Simulation summary

At the transition-state theory on HSE06-D3(BJ)//r²SCAN+rVV10 with a CCSD(T) cluster correction level, the etch step (*N)2(*NH)Si(OH) + H2O(g) → (*N)2Si(OH)2···*NH2 (H2O adding across the Si-N back bond (to *NH), with a neighbouring group of the surface as the proton's relay) on β-Si3N4(0001) surface with 6.0 OH groups and 6.0 NH groups per nm² (1.50 nm² surface cell) (remark: r2SCAN+rVV10 missed its lab check on barriers; the surface is metastable, as it has a lower form) shows a log10 of the rate of crossing the barrier in s⁻¹ (from the gas at 1 Torr, per free site, 25 °C) of -23.2, a log10 of the rate of crossing the barrier in s⁻¹ (from the gas at 1 Torr, per free site, 250 °C) of -12.8, a log10 of the rate of crossing the barrier in s⁻¹ (from the gas at 1 Torr, per free site, 600 °C) of -7.2, a log10 of the rate constant of crossing the barrier in s⁻¹ (from the adsorbed state, 25 °C) of -20.9, a log10 of the rate constant of crossing the barrier in s⁻¹ (from the adsorbed state, 250 °C) of -7.1 and a log10 of the rate constant of crossing the barrier in s⁻¹ (from the adsorbed state, 600 °C) of 0.2.
According to transition-state theory on ωB97M-V//r²SCAN+rVV10, the reaction Si3H8(g) + H* → SiH3* + Si2H6(g) (exchange with a surface group; the molecule's Si atom gives one of its own H atoms to the leaving group, and takes the surface's) at a surface Si atom at a step's edge on H-covered Si(001)-2×1 with unrebonded SB steps (4.73 nm² cell) (remark: not checked against measurements) has a log10 of the rate of crossing the barrier in s⁻¹ (from the gas at 1 Torr, per free site, 400 °C) of -8.1, a log10 of the rate of crossing the barrier in s⁻¹ (from the gas at 1 Torr, per free site, 600 °C) of -5.9, a log10 of the rate of crossing the barrier in s⁻¹ (from the gas at 1 Torr, per free site, 800 °C) of -4.5, a log10 of the rate of crossing the barrier in s⁻¹ (from the gas at 1 Torr, per free site, 1000 °C) of -3.5, a log10 of the rate constant of crossing the barrier in s⁻¹ (from the adsorbed state, 400 °C) of 0.2 and a log10 of the rate constant of crossing the barrier in s⁻¹ (from the adsorbed state, 600 °C) of 3.0.
At the transition-state theory on HSE06-D3(BJ)//r²SCAN+rVV10 level, the etch step (*O)3Si(CH3) + H2O(g) → (*O)3Si(OH) + CH4(g) (H2O replacing CH3) on amorphous SiO2 with 4.1 Si-CH3 per nm² (at the Si that starts bonded to O at 1.62, O at 1.64, O at 1.67 and C at 1.85 Å, whose 1.85 Å bond breaks, 1.45 nm² cell) (remark: r2SCAN+rVV10 missed its lab check on barriers; may include the release of crowding strain; one patch of a glass that a learned potential made; one site of one small amorphous model) shows a log10 of the rate of crossing the barrier in s⁻¹ (from the gas at 1 Torr, per free site, 25 °C) of -28.1, a log10 of the rate of crossing the barrier in s⁻¹ (from the gas at 1 Torr, per free site, 250 °C) of -15.2, a log10 of the rate of crossing the barrier in s⁻¹ (from the gas at 1 Torr, per free site, 600 °C) of -8.2, a log10 of the rate constant of crossing the barrier in s⁻¹ (from the adsorbed state, 25 °C) of -23.8, a log10 of the rate constant of crossing the barrier in s⁻¹ (from the adsorbed state, 250 °C) of -8.9 and a log10 of the rate constant of crossing the barrier in s⁻¹ (from the adsorbed state, 600 °C) of -1.1.
According to transition-state theory on HSE06-D3(BJ)//r²SCAN+rVV10 with a ωB97M-V cluster correction, the reaction SiH3Cl(g) → SiH2Cl* + H* (dissociative adsorption) at the two atoms of one dimer (bare Ge and bare Ge) on otherwise H-covered Ge(001)-2×1 (2.56 nm² cell) (remark: r2SCAN+rVV10 missed its lab check on barriers) has a log10 of the rate of crossing the barrier in s⁻¹ (from the gas at 1 Torr, per free site, 300 °C) of 0.2, a log10 of the rate of crossing the barrier in s⁻¹ (from the gas at 1 Torr, per free site, 400 °C) of 0.5, a log10 of the rate of crossing the barrier in s⁻¹ (from the gas at 1 Torr, per free site, 500 °C) of 0.7, a log10 of the rate constant of crossing the barrier in s⁻¹ (from the adsorbed state, 300 °C) of 6.2, a log10 of the rate constant of crossing the barrier in s⁻¹ (from the adsorbed state, 400 °C) of 7.1 and a log10 of the rate constant of crossing the barrier in s⁻¹ (from the adsorbed state, 500 °C) of 7.7.
According to transition-state theory on RPBE//r²SCAN+rVV10, the etch step (*Ge)(*GeCl)(*Si)SiCl + HCl(g) → (*Ge)(*Si)SiCl2 + *GeHCl (HCl breaking the Si-Ge dimer bond) on (100)-(2×1) Si0.5Ge0.5 with one Cl on each dimer atom (1.22 nm² surface cell) (remark: r2SCAN+rVV10 missed its lab check on barriers; one random arrangement of the alloy) has a log10 of the rate of crossing the barrier in s⁻¹ (from the gas at 1 Torr, per free site, 25 °C) of -34.3, a log10 of the rate of crossing the barrier in s⁻¹ (from the gas at 1 Torr, per free site, 250 °C) of -18.3 and a log10 of the rate of crossing the barrier in s⁻¹ (from the gas at 1 Torr, per free site, 600 °C) of -9.7.
According to transition-state theory on HSE06-D3(BJ)//r²SCAN+rVV10, the reaction Ge2H6(g) + H* → GeH3* + GeH4(g) (exchange with a surface group; the molecule's Ge atom gives one of its own H atoms to the leaving group, and takes the surface's) at a surface Si atom on hydrogen-passivated silicon (001) 2×1 surface with one buried C atom just under the reaction site (2.36 nm² surface cell) (remark: not checked against measurements) has a log10 of the rate of crossing the barrier in s⁻¹ (from the gas at 1 Torr, per free site, 400 °C) of -5.7, a log10 of the rate of crossing the barrier in s⁻¹ (from the gas at 1 Torr, per free site, 600 °C) of -3.6, a log10 of the rate of crossing the barrier in s⁻¹ (from the gas at 1 Torr, per free site, 800 °C) of -2.3, a log10 of the rate of crossing the barrier in s⁻¹ (from the gas at 1 Torr, per free site, 1000 °C) of -1.3, a log10 of the rate constant of crossing the barrier in s⁻¹ (from the adsorbed state, 400 °C) of 1.6 and a log10 of the rate constant of crossing the barrier in s⁻¹ (from the adsorbed state, 600 °C) of 4.4.